## ordered Ge$_{0.5}$Sn$_{2.5}$N$_4$ [F$\bar{4}$3m, no. 216]
DFT (PBEsol) results
m$_e$*: 0.10 m0